DFT results

Q: What does r²SCAN on HSE06 geometries give for an oxygen–indium defect pair (O$_{\mathrm{i}}$–In$_{\mathrm{Ga}}$) in beta-gallium oxide (charge -1, spin 1/2, on the Ga site with 6 O at a mean 2.00 Å, about C1 symmetry, nucleus: Ga with 6 O at 1.92 to 2.13 Å, 2.68 Å from the atom with the most spin) (remark: this charge is never the stable one; the isotropic part lacks core polarization; in a test radical the isotropic part was over 25% off the all-electron value)?
A: The ⁶⁹Ga isotropic hyperfine coupling is -20.4 MHz and the axial hyperfine coupling constant b of ⁶⁹Ga (with A∥ = a + 2b) is -0.54 MHz.

Task: estimate the r²SCAN on HSE06 geometries result for Cd on Ga's site next to interstitial F in wurtzite GaN (P63mc) (charge -1, spin 1/2, about C1 symmetry, nucleus: Ga with 4 N at 1.96 to 2.02 Å and 1 F at 1.99 Å, 2.02 Å from the atom with the most spin) (remark: the isotropic part lacks core polarization; in a test radical the isotropic part was over 25% off the all-electron value).
Answer: ⁶⁹Ga isotropic hyperfine coupling -61.0 MHz and axial hyperfine coupling constant b of ⁶⁹Ga (with A∥ = a + 2b) -1.77 MHz